Calculated properties

At the DFT (PBEsol) level, HfRh5 (Cmmm) shows an energy of formation of -0.45 eV per atom.

According to MACE-MPA-0 (machine-learned potential), In6AlGaP8 (No. 38) has a lowest optical phonon at the zone centre (negative if imaginary) of 58.99 cm⁻¹.